Computed values

According to scalar-relativistic r2SCAN, the isolated neutral V–Co diatomic system (lowest electronic state found, classical scattering, repulsive part of the potential, Co projectile on a stationary V target, lab-frame energy) (remark: not checked against measurements) has a Sn at 216 eV of 308 eV Å², a Sn at 647 eV of 582 eV Å², a Sn at 2157 eV of 1070 eV Å² and a Sn at 6471 eV of 1670 eV Å². According to r2SCAN+rVV10, Ag_2/α-Al2O3(0001) (clean surface) (no reaction with the surface) (remark: this method missed its lab check; the flat form isn't level) has an energy of the heaped or upright form less the flat-lying form of 0.72 eV.